* N on C's site with added H near the interface of SiO2 on 4H-SiC(11-20), distance 2.4 Å from interface 1 into 4H-SiC: HISS (remark: one site in one model; shallow levels aren't counted; the passivant doesn't stay bonded at the defect; its depth differs with its charge) thermodynamically stable charge state with EF at the 4H-SiC valence band maximum 2 e, defect charge state with the Fermi level at the conduction band edge of 4H-SiC 0.00 e